formula & system & theory & remark & E$_B$(Cu 2p3/2) (E$_F$ = 0, calibrated to one experimental line) [eV] & Cu 2p3/2 binding energy shift relative to the substrate peak [eV] & ΔBE_initial(Cu 2p3/2) vs. substrate peak [eV] & final-state (screening) contribution to the Cu 2p3/2 binding energy shift from the substrate line [eV] \\
\hline
bare Cu(111) slab & surface Cu atom (bonded to 9 Cu, and to I and Zr of the adsorbate; 0.1 Å above the adsorbate-free surface's top heavy atom; one of 2 alike) beside intact adsorbed ZrI4, at a coverage of 1.14/nm² & r2SCAN ΔSCF on r2SCAN+rVV10 geometries & its lab check passed, but had no case like this & 932.76 & -0.05 & -0.07 & 0.02 \\